First-principles data

At the r²SCAN shifted to the HSE06 gap level, Y6Ge3S14 [P3] shows a long-wavelength refractive index of 2.70, an ion-clamped dielectric constant of 7.30, a refractive index n (λ = 589 nm) of 3.01, a zero-frequency electronic birefringence Δn(0) of 0.042, a birefringence Δn at 589 nm of 0.055 and a photon energy at which the direct absorption coefficient reaches 1 μm⁻¹ of 2.13 eV.
According to r2SCAN, Ba2Rh3PtSn4 [P-4m2, No. 115] has a mean atoms-in-molecules (AIM) charge on Ba of 1.28 e, a mean atoms-in-molecules (AIM) charge on Rh of -0.90 e, a mean atoms-in-molecules (AIM) charge on Pt of -1.08 e and a mean atoms-in-molecules (AIM) charge on Sn of 0.31 e.
According to r2SCAN, CeNi2Al3 [P6/mmm, No. 191] has a PDOS(E_F) of cerium 5d orbitals per eV per atom of Ce of 0.53, a PDOS(E_F) of cerium 4f orbitals per eV per atom of Ce of 1.61, a PDOS(E_F) of nickel 3d orbitals per eV per atom of Ni of 0.38 and a PDOS(E_F) of aluminum 3p orbitals per eV per atom of Al of 0.28.
At the HSE06 level, FrK2H3 [P-3m1, No. 164] shows a calculated direct band gap of 3.26 eV, a calculated electronic band gap E_g with SOC included of 3.23 eV and a calculated SOC-corrected minimum direct gap of 3.23 eV.
According to r2SCAN, MnNiRhIn [F-43m, No. 216] has a real permittivity ε′ at 633 nm of -2.5 and an imaginary dielectric function ε_2(633 nm) of 15.
According to r²SCAN+rVV10, C12H20Ca2CuN6O22 [P-1, No. 2] has a calculated density of 2.10 g/cm³.
At the r2SCAN level, CaYMgZn [F-43m, No. 216] shows a first-neighbor distance r(Ca–Mg) of 3.23 angstrom, a first-neighbor distance r(Y–Mg) of 3.23 angstrom and a first-neighbor distance r(Y–Zn) of 3.23 angstrom.
At the r²SCAN+rVV10 level, Ag2HgSnTe2Se2 [C2, No. 5] shows a hole effective mass at 29° from the normal to the ab plane of 0.57 m_0, a m*_h,b of 0.64 m_0 and an effective mass of holes at 29° to the a-axis of 0.91 m_0.